We ran r2SCAN on calcite-type AlBO$_3$ and found that its density is 3.60 g/cc, its signed distance to the hull of all other phases (positive above) is 2 meV/atom and its cohesive energy (E$_{coh}$) is 6.62 eV atom⁻¹. When monoclinic AsO (#14) is calculated with HSE06, the computed band gap E$_g$ is 1.10 eV. When the (110) surface of SO2F2 (Fmm2) is calculated with r2SCAN+rVV10, the surface energy is 0.12 J m-2. When trigonal CsCu$_7$Sn$_8$ (#164) is calculated with r2SCAN+rVV10, the E$_f$ is -0.02 eV atom⁻¹. We ran r2SCAN on tetragonal Li$_2$LaInSe$_4$ (#121) and found that its net magnetization is 0.00 μB per atom. We ran PBEsol on hexagonal Hf$_5$Tl$_2$B$_8$ (#187) and found that its volume per atom is 12.4 A^3/atom. When monoclinic Li$_3$Pr$_4$CuMo$_8$O$_{32}$ (#5) is calculated with r2SCANh, the density is 5.20 g/cc and the signed distance to the hull of all other phases (positive above) is 38 meV/atom. We ran r2SCAN on Cu in an interstitial position in monoclinic TaNbC (#11) and found that its single-atom copper binding energy in the host is -3.62 eV, its V(host + one Cu atom) − V(host) is 14.9 Å^3 and its net cell magnetic moment change ΔM for one added Cu atom is 0.00 μ_B. We ran the study of adsorption in HSE06 (starting from r2SCAN+rVV10's structures) on the (100) surface of CuGaGeTe4 (I-4) (slab: large) and found that its adsorption energy E$_{ads}$ of CO calculated with the HSE06 hybrid functional is -0.59 eV. When tetragonal Pr$_2$OBr$_2$ (#115) is calculated with rev-vdW-DF2, the E$_f$ is -2.33 eV atom⁻¹. When orthorhombic InAsO$_4$ (#63) is calculated with an optimally tuned hybrid (PBE-based, with a spin-orbit correction), the computed direct–fundamental bandgap difference (optimally tuned hybrid functional) is 0.17 eV. When tetragonal Ru$_2$ZrGa (#123) is calculated with r2SCAN, the G is 87 GPa and the Young's modulus E is 228 GPa. We ran SCAN on orthorhombic Ba$_4$RuO$_5$ (#71) (remark: the magnetic order is undecided) and found that its maximum magnetic moment on an individual atom is 1.16 μ_B, its μ_0M_s is 0.12 T, its unsigned degree of spin polarisation at E$_F$ is 100 % and its min(E$_{non}$-FM) − E$_{FM}$ is -1 meV per magnetic atom. When Li2Mg5In2O9 (Cm) is calculated with r2SCAN+rVV10, the E$_f$ is -2.54 eV atom⁻¹. When TiSnB2O3N2 (P312) is calculated with HSE06, the computed smallest direct gap is 3.68 eV and the computed electronic band gap E$_g$ with SOC included is 3.27 eV. We ran a search for surface states (r2SCAN) on orthorhombic BaNb$_2$O$_6$ (#51) (remark: may differ on a face or cut of like energy; the crystal distorts in a learned potential) and found that its computed energy depth to which empty surface states extend into the bandgap is 0.00 eV, its computed extent of occupied surface states into the band gap is 0.00 eV and its computed total extent of surface states into the band gap is 0.00 eV. We ran r2SCAN+rVV10 on tetragonal KIr$_4$Al$_3$Sn (#129) and found that its bulk modulus B$_0$ is 67 GPa. We ran r2SCAN+U on Na2NiSnO4 (P2/c) and found that its volume per atom is 11.2 A^3/atom. We ran r2SCAN+rVV10 on YSi (Cmcm) and found that its volume per atom is 22.1 A^3/atom. We ran r2SCAN on interstitial H in LiBeSnPN4 (Pc) and found that its V(host + one H atom) − V(host) is 8.8 Å^3 and its net cell magnetic moment change ΔM for one added H atom is 0.99 μ_B. We ran r2SCAN0 on orthorhombic Mg$_8$WO$_4$(SO$_4$)$_7$ (#35) and found that its E$_f$ is -2.21 eV atom⁻¹. We ran band alignment (HSE06, as a correction to r2SCAN) on a (010) slab of orthorhombic Hf$_2$ZrO$_6$ (#60) (against: GaN) and found that its lower of the electron and hole barriers from GaN (HSE06, most stable facet) is 1.08 eV. When tetragonal Co$_8$Mn$_7$CrS$_{16}$ (#81) is calculated with HSE06, the computed smallest direct gap is 1.63 eV. We ran r2SCAN+rVV10 on monoclinic LiZn$_8$GaSe$_2$S$_8$ (#10) and found that its bulk modulus B$_0$ is 55 GPa. When a (221) slab of tetragonal Ta$_3$Ir$_4$Al$_2$Sb$_3$ (#111) is calculated with r2SCAN+rVV10 (remark: may be polar), the surface energy is 2.10 J m-2. When W4Ga2C3 (P63/mmc) is calculated with r2SCAN, the volume per atom is 12.4 A^3/atom. We ran r2SCAN on cubic Pr$_2$O$_3$ and found that its G is 50 GPa and its Young's modulus E is 132 GPa. We ran r2SCAN+rVV10 on a (112) slab of tetragonal Ag$_2$PbBeS$_4$ (#82) (remark: may be polar) and found that its surface energy is 0.54 J m-2. When cherepanovite (RhAs) is calculated with HSE06, the computed band gap E$_g$ is 0.00 eV. Experiment gives it a band gap of 0 eV (B31, a metal, no gap). When rhombohedral Ti$_{13}$Sn$_8$N$_7$ (#160) is calculated with r2SCAN, the volume per atom is 14.9 A^3/atom. When monoclinic CsSc$_{10}$Te$_{12}$ (#10) is calculated with r2SCAN, the density is 5.03 g/cc, the signed distance to the hull of all other phases (positive above) is 12 meV/atom, the cohesive energy (E$_{coh}$) is 4.36 eV atom⁻¹ and the N(E$_F$) is 0.58 per eV per atom. We ran r2SCAN+rVV10 on triclinic NaTeOF$_5$ (#2) and found that its depth of the in-gap state of the self-trapped hole is 2.89 eV and its self-trapping energy E$_{ST}$ of a hole is 1.29 eV.